Calculated properties

We ran r2SCAN+rVV10 on Mo(CO)6 adsorbed on a full inhibitor layer of pivalic acid (bound by tBuCOOH + NH2* → C5H9O2* + NH3; 3.4 per nm²), less one molecule per cell, on amorphous Si3N4 with 4.3 NH2 and 4.3 NH per nm² (1.16 nm² cell) (remark: not checked against measurements; one patch of a glass that a learned potential made; the slab has a lower form) and found that its molecular ΔE_ads (negative for binding) is -0.58 eV.
When SiH3Cl adsorbed on methylated amorphous SiO₂ with 2.8 × 10¹⁴ Si-CH₃/cm² and 1.4 × 10¹⁴ OH/cm² (SiOCH model) (lateral cell area: 1.45 nm²) is calculated with rev-vdW-DF2//r2SCAN+rVV10 (remark: not checked against measurements; one patch of a glass that a learned potential made; the slab may have a lower form), the molecular ΔE_ads (negative for binding) is -0.42 eV.
We ran r2SCAN+rVV10 on MoCl5 adsorbed on a full inhibitor layer of (dimethylamino)trimethylsilane (bound by SiMe3(NMe2) → SiC5H14N* + ½ H2; 1.9 per nm²) on pristine Ru(0001) (lateral cell area: 1.57 nm²) (remark: not checked against measurements; the inhibitors move aside, over an unknown barrier) and found that its molecular ΔE_ads (negative for binding) is -5.16 eV.
When HfI4 adsorbed on amorphous TiO₂ with 4.1×10¹⁴ OH/cm² (lateral cell area: 1.46 nm²) is calculated with HSE06-D3(BJ)//r2SCAN+rVV10 (remark: not checked against measurements; one patch of a glass that a learned potential made), the molecular ΔE_ads (negative for binding) is -2.77 eV.
When WF6 adsorbed on a full inhibitor layer of bis(dimethylamino)dimethylsilane (bound by SiMe2(NMe2)2 + H* → SiC4H12N* + C2H7N; 1.8 per nm²) on amorphous Al₂O₃ with 7.2×10¹⁴ OH/cm² (lateral cell area: 1.11 nm²) is calculated with r2SCAN+rVV10 (remark: not checked against measurements; one patch of a glass that a learned potential made; the slab has a lower form), the molecular ΔE_ads (negative for binding) is -0.39 eV.
When MoO2Cl2 adsorbed on a full inhibitor layer of trimethoxy(propyl)silane (bound by Si(nPr)(OMe)3 → SiC5H13O2* + CH2O* + ½ H2; 2.0 per nm²) on pristine W(110) (lateral cell area: 1.48 nm²) is calculated with r2SCAN+rVV10 (remark: not checked against measurements; the adsorbed precursor is ionized, so this holds only at about one per cell; the reference layer relaxed to a lower form), the molecular ΔE_ads (negative for binding) is -1.24 eV.
When tricarbonyl(trimethylenemethane)ruthenium adsorbed on a full inhibitor layer of aniline (bound by aniline → C6H6N* + ½ H2; 2.6 per nm²) on pristine Mo(110) (lateral cell area: 1.54 nm²) is calculated with optB88-vdW//r2SCAN+rVV10 (remark: not checked against measurements), the molecular ΔE_ads (negative for binding) is -0.60 eV.
We ran rev-vdW-DF2//r2SCAN+rVV10 on bis(cyclopentadienyl)ruthenium adsorbed on a full inhibitor layer of pyridine (bound by pyridine → C5H4N* + ½ H2; 4.5 per nm²) on bare TiN(100) (1.78 nm² cell) (remark: not checked against measurements) and found that its molecular ΔE_ads (negative for binding) is -0.54 eV.
We ran ωB97M-V//r2SCAN+rVV10 on HfI4 adsorbed on a full inhibitor layer of aniline (bound by aniline + OH* → C6H6N* + H2O; 4.2 per nm²) on amorphous HfO₂ with 6.7×10¹⁴ OH/cm² (lateral cell area: 1.19 nm²) (remark: not checked against measurements; one patch of a glass that a learned potential made) and found that its molecular ΔE_ads (negative for binding) is -0.72 eV.
When dichlorobis(cyclopentadienyl)hafnium adsorbed on H-passivated Si(100)-2×1 with each dimer atom bonded to one H (lateral cell area: 1.18 nm²) is calculated with ωB97M-V//r2SCAN+rVV10 (remark: not checked against measurements), the molecular ΔE_ads (negative for binding) is -0.73 eV.
We ran rev-vdW-DF2//r2SCAN+rVV10 on HfCl4 adsorbed on a full inhibitor layer of trimethoxy(propyl)silane (bound by Si(nPr)(OMe)3 → SiC5H13O2* + CH3O*; 1.3 per nm²), less one molecule per cell, on clean C54-TiSi₂(001) surface (lateral cell area: 1.57 nm²) (remark: not checked against measurements; the slab has a lower form) and found that its molecular ΔE_ads (negative for binding) is -3.65 eV.
We ran r2SCAN+rVV10 on MoCl5 adsorbed on a full inhibitor layer of bis(dimethylamino)dimethylsilane (bound by SiMe2(NMe2)2 + H* → SiC4H12N* + C2H7N; 1.9 per nm²), less one molecule per cell, on model Ru native oxide: disordered RuO₂ overlayer on Ru(0001), 3.8 OH per nm² (lateral cell area: 1.57 nm²) (remark: not checked against measurements; includes a rearrangement of the surface; its electronic state is in doubt; one patch of a glass that a learned potential made) and found that its molecular ΔE_ads (negative for binding) is -3.27 eV.
When (tert-butyl)phosphine adsorbed on amorphous Si2N2O with 1.7 NH2, 3.4 OH and 3.4 NH per nm² (1.18 nm² cell) is calculated with optB88-vdW//r2SCAN+rVV10 (remark: not checked against measurements; one patch of a glass that a learned potential made; the slab has a lower form), the molecular ΔE_ads (negative for binding) is -0.65 eV.
We ran r2SCAN+rVV10 on bis(ethylcyclopentadienyl)ruthenium adsorbed on a full inhibitor layer of acetylacetone (enol) (bound by Hacac → C5H7O2* + ½ H2; 2.7 per nm²), less one molecule per cell, on pristine Co(0001) (lateral cell area: 1.47 nm²) (remark: not checked against measurements) and found that its molecular ΔE_ads (negative for binding) is -1.01 eV.
We ran rev-vdW-DF2//r2SCAN+rVV10 on tetrakis(dimethylamido)hafnium adsorbed on a full inhibitor layer of bis(dimethylamino)dimethylsilane (bound by SiMe2(NMe2)2 + H* → SiC4H12N* + C2H7N; 1.4 per nm²) on Cu₂O(100) with 5.6 bridging OH per 100 Å² (model for the native oxide on copper) (lateral cell area: 1.43 nm²) (remark: not checked against measurements) and found that its molecular ΔE_ads (negative for binding) is -0.74 eV.
We ran r2SCAN+rVV10 on MoOCl4 adsorbed on amorphous Ta₂O₅ with 4.7×10¹⁴ OH/cm² (lateral cell area: 1.27 nm²) (remark: not checked against measurements; includes a surface proton's move; one patch of a glass that a learned potential made; the slab has a lower form) and found that its molecular ΔE_ads (negative for binding) is -1.66 eV.
When (cyclopentadienyl)trimethoxohafnium adsorbed on pristine Cu(111) (lateral cell area: 0.88 nm²) is calculated with r2SCAN+rVV10, the molecular ΔE_ads (negative for binding) is -1.34 eV.
When tetrakis(dimethylamido)hafnium adsorbed on a full inhibitor layer of ethanol (bound by EtOH → C2H5O* + ½ H2; 4.2 per nm²), less one molecule per cell, on pristine Pt(111) (lateral cell area: 1.67 nm²) is calculated with rev-vdW-DF2//r2SCAN+rVV10 (remark: not checked against measurements), the molecular ΔE_ads (negative for binding) is -1.15 eV.
We ran ωB97M-V//r2SCAN+rVV10 on tetrakis(dimethylamido)hafnium adsorbed on a full inhibitor layer of (dimethylamino)trimethylsilane (bound by SiMe3(NMe2) + H* → SiC3H9* + C2H7N; 3.0 per nm²) on hydroxylated ZrO₂(-111) in the monoclinic phase, with 4.5 bridging OH/nm² (lateral cell area: 1.33 nm²) (remark: not checked against measurements) and found that its molecular ΔE_ads (negative for binding) is -0.78 eV.